Calculated properties

Crystal, Symmetry, Case, Theory, Remark, Result
α-Al2O3, -, "N replacing O complexed with Zr replacing Al, charge -1, spin 1/2, about C1 symmetry, nucleus: O with 3 Al at 1.81 to 2.04 Å and 1 Zr at 2.22 Å, 2.22 Å from the atom with the most spin", r²SCAN on HSE06 geometries, in a test radical the isotropic part was over 25% off the all-electron value, isotropic ¹⁷O hyperfine coupling a -13.4 MHz; axial ¹⁷O hyperfine coupling b (A∥ = a + 2b) -3.67 MHz
antipolar orthorhombic (Pbca) HfO2 with Gd on 12.5% of the cation sites and compensating vacancies on 3.12% of the O sites, -, "clamped to the polar phase's (111) plane at 0% biaxial strain, in its own lowest orientation, one quasi-random Hf28Gd4O62 cell", HSE06 on r²SCAN+rVV10 geometries, not checked against measurements; 4f levels left out, highest filled level relative to the polar Pca21 film's (aligned at the anions) -0.06 eV; lowest empty level relative to the polar Pca21 film's (aligned at the anions) 0.00 eV
gaseous Pt(OH)(dmap), -, name: (1-dimethylamino-2-propoxo)(hydroxo)platinum, G0W0@ωB97X-D3(BJ)//ωB97X-D3(BJ), not checked against measurements, "binding energy of occupied level 1 (counted from the highest, with levels of like energy grouped) 7.8 eV; binding energy of occupied level 2 (counted from the highest, with levels of like energy grouped) 8.2 eV; binding energy of occupied level 3 (counted from the highest, with levels of like energy grouped) 8.7 eV; binding energy of occupied level 4 (counted from the highest, with levels of like energy grouped) 10.1 eV; binding energy of occupied level 5 (counted from the highest, with levels of like energy grouped) 10.5 eV; binding energy of occupied level 6 (counted from the highest, with levels of like energy grouped) 10.9 eV"
cubic Sc2O3, -, "Ag replacing Sc, on the 8a site with 6 O neighbours at a mean 2.12 Å, in the growth that favours it most, with chemical potentials relative to the elements of 0 eV for Ag and -8.01 eV for Sc", r²SCAN with HSE06 band edges, not checked against measurements, formation energy with Fermi level at valence band top (charge +2) 0.04 eV; formation energy with Fermi level at valence band top (charge +1) 0.94 eV; formation energy with Fermi level at valence band top (charge 0) 2.26 eV; formation energy with Fermi level at valence band top (charge -1) 4.37 eV; formation energy with Fermi level at valence band top (charge -2) 7.17 eV; formation energy with Fermi level in mid gap 1.48 eV
polar orthorhombic (Pca21) HfO2 with Sr on 6.25% of the cation sites and W on 6.25% of the cation sites, -, "stress-free, one quasi-random Hf28Sr2W2O64 cell, uniform polarization reversal with the polar and spacer layers swapping roles", r²SCAN+rVV10, -, mean travel of the anions relative to the cations 0.564 Å; effective charge of an anion over its travel -1.96 e
Ti5Si3, P6_3/mcm, "V_Si–C complex, C next to 6 Ti", r2SCAN meta-GGA, -, vibrational energy ħω of C in the fixed host (lowest of three modes) 60 meV; vibrational energy ħω of C in the fixed host (middle of three modes) 64 meV; vibrational energy ħω of C in the fixed host (highest of three modes) 67 meV
non-crystalline silicon oxycarbide containing 9 atom % C but no H (simulation cell Si42C10O64), -, "reaction Si-C + H2S → Si-SH + H-C of one molecule with one Si-C bond, lowest found in a search over such bonds", PBE0-D3(BJ) on r²SCAN+rVV10 geometries, the same calculation in r2SCAN+rVV10 missed its lab check on reaction energies; the glass is a bond-switching model, "reaction energy (from the free gas and the empty glass, negative if favourable) -2.04 eV"
"NH2/NH-terminated β-Si3N4(0001) (6.0 and 6.0 nm⁻², respectively)", -, "reaction N-H* + In(acac)3 → N-In(acac)2* + Hacac (first ligand exchange), 1.50 nm² cell", HSE06-D3(BJ)//r²SCAN+rVV10, r2SCAN+rVV10 missed its lab check on barriers; a higher saddle may lie on the way; no saddle was found, "activation barrier (from the adsorbed state) 1.62 eV; overall barrier (largest rise from any state to a later one, desorption included) 1.62 eV"